Computed values

Within r²SCAN, a (10-11) slab of LaAu2Zn3 (space group P6/mmm, No. 191) is found to have a work function Φ of 4.11 eV.
A (021) slab of ScTi2N (space group Cmmm, No. 65) was studied in r²SCAN, where its work function Φ equals 3.19 eV.
A (310) slab of VW2Mo2 (space group C2/m, No. 12) was studied in r²SCAN, where its work function Φ equals 4.37 eV.
Within r2SCAN+rVV10, the (100) surface of Y5Ge2Te2 (space group Cmce) is found to have a work function Φ of 3.57 eV.
Within r²SCAN, a (2-1-16) slab of Mg8Au6Al (space group R-3, No. 148) is found to have a work function Φ of 3.92 eV.
Within r²SCAN, a (116) slab of Ta2Ru (space group I4/mmm, No. 139) is found to have a work function Φ of 4.01 eV.
A (201) slab of LiTiPd6 (space group P4/mmm, No. 123) was studied in r²SCAN, where its work function Φ equals 4.55 eV.
Within r2SCAN+rVV10, the (101) surface of Tl2Cu2SnTe4 (space group Ibam) is found to have a work function Φ of 4.91 eV.
A (321) slab of Ti6AuIn (space group Pm-3, No. 200) was studied in GGA-PBEsol, where its work function Φ equals 3.78 eV.
A (011) slab of HfNb2C2 (space group Immm, No. 71) was studied in r²SCAN, where its work function Φ equals 3.55 eV.
Within r²SCAN, the (10-1) surface of Y3GaS2 (space group C2/m) is found to have a work function Φ of 3.35 eV.
A (150) slab of La2Pt4Al3 (space group Cmce, No. 64) was studied in r²SCAN, where its work function Φ equals 3.32 eV.
A (114) slab of YMg2Pd5 (space group I4/mmm, No. 139) was studied in r²SCAN, where its work function Φ equals 4.08 eV.
Within r²SCAN, a (115) slab of Ta2Pd (space group Fmmm, No. 69) is found to have a work function Φ of 4.31 eV.
A (111) slab of CuCr2Se4 (space group Fd-3m, No. 227) was studied in r²SCAN, where its work function Φ equals 4.83 eV.
A (101) slab of LaIr2Al2 (space group P4/nmm, No. 129) was studied in r²SCAN, where its work function Φ equals 3.30 eV.
Within r²SCAN, a (10-11) slab of CaNi3 (space group R-3m, No. 166) is found to have a work function Φ of 2.87 eV.
A (01-12) slab of Zr6Ti12O (space group R-3m, No. 166) was studied in r²SCAN, where its work function Φ equals 3.38 eV.
A (10-14) slab of Sc2SbS (space group R-3m, No. 166) was studied in r2SCAN+rVV10, where its work function Φ equals 3.61 eV.
Within r²SCAN, a (111) slab of Zr2WSi2 (space group P4/mbm, No. 127) is found to have a work function Φ of 4.19 eV.
The (211) surface of Nb8Os (space group I4/mmm) was studied in r²SCAN, where its work function Φ equals 3.96 eV.
Within r²SCAN, the (103) surface of PrGeSi (space group Imma) is found to have a work function Φ of 4.16 eV.
A (11-2) slab of LaPtAu2 (space group C2/c, No. 15) was studied in r²SCAN, where its work function Φ equals 3.57 eV.
Within r²SCAN, a (11-20) slab of Y3Cu2Ga (space group P-3m1, No. 164) is found to have a work function Φ of 3.47 eV.